Simulation summary

Within PBEsol, SrScInSnO<sub>6</sub> in R3, No. 146 is found to have a frequency of the lowest Γ-point optical mode (negative values denote imaginary frequencies) of 120.5 cm⁻¹, an average ε<sub>∞</sub> of 4.487, an orientationally averaged refractive index in the long-wavelength limit of 2.118 and a birefringence Δn (n<sub>e</sub> − n<sub>o</sub>) of -0.076.

CsCaCO<sub>3</sub>F in P-6m2, No. 187 was studied in r2SCAN, where its frequency of the lowest Γ-point optical mode (negative values denote imaginary frequencies) equals -99.16 cm⁻¹, its average ε<sub>∞</sub> equals 2.528, its orientationally averaged refractive index in the long-wavelength limit equals 1.590 and its birefringence Δn (n<sub>e</sub> − n<sub>o</sub>) equals -0.107.